1. α-quartz silicon dioxide (space group P3221), (B_{Si}–As_{Si}) defect complex, +1 charge state, S = 1/2, symmetry close to C1: PBEsol on HSE06 geometries (remark: HSE06, which gave the structure, may spread the hole too far) net spin on all the As atoms 0.00 electrons, net spin on all the B atoms -0.01 electrons, net spin on all the O atoms 1.01 electrons, net spin on all the Si atoms 0.00 electrons